monoclinic TlSrPbTaO$_{6}$ (space group No. 4) was studied in DD-r2SCANH with spin-orbit coupling, where its minimum direct energy gap less the fundamental gap with the dielectric-dependent hybrid DD-r²SCANH equals 0.14 eV.
Within r2SCAN+U, triclinic Fe$_{5}$Nb$_{2}$O$_{12}$ (space group No. 1) is found to have a volume per atom of 11.2 Å³ per atom.
Within DFT (r2SCAN), hexagonal LaY$_{2}$B$_{6}$ (space group No. 191) is found to have a magnetic moment per atom of 0.00 Bohr magnetons per atom.
Within r2SCAN+rVV10, KFe2P2 (space group I4/mmm) (no spin) is found to have a ρ of 4.03 g/cm3, an energy of cohesion of 3.97 eV per atom and a DOS at E$_{F}$ of 0.69 per eV per atom.
triclinic CaMnCo$_{3}$B$_{4}$ (space group No. 2) was studied in DFT (r2SCAN), where its shear modulus equals 126 GPa and its Young's modulus equals 309 GPa.
Within DFT (r2SCAN), monoclinic BiCdO$_{2}$Cl (space group No. 11) is found to have a shear modulus of 20 GPa and a Young's modulus of 52 GPa.
Sr2CuO3 (space group Immm) was studied in DFT-PBE, where its magnetic moment per atom equals 0.00 Bohr magnetons per atom.
Within DFT (r2SCAN), cubic LiCH$_{3}$ (space group No. 217) is found to have a shear modulus of 11.4 GPa and a Young's modulus of 28 GPa.
hexagonal Ti$_{3}$N (space group No. 182) was studied in anisotropic Eliashberg theory in PBEsol, where its superconducting critical temperature T$_{c}$ (anisotropic Migdal–Eliashberg) equals 0.0 K.
orthorhombic KOH·2H$_{2}$O (space group No. 25) was studied in DFT (r2SCAN), where its ΔE$_{f}$ equals -1.18 eV per atom. As measured, KOH(H2O)2 (phase not stated) has a formation enthalpy of -251.2 kcal/mol, or -1.21 eV/atom (298.15 K).
rhombohedral SrHfO$_{3}$ (space group No. 167) was studied in hybrid DFT (HSE06), where its ΔE$_{f}$ equals -3.45 eV per atom. As measured, SrHfO3 (monoclinic) has a formation enthalpy of -1783.6 kJ/mol (298 K).
tetragonal ScTiN$_{2}$ (space group No. 141) was studied in DFT-PBE, where its ρ equals 4.82 g/cm3, its energy of cohesion equals 6.79 eV per atom and its DOS at E$_{F}$ equals 0.34 per eV per atom.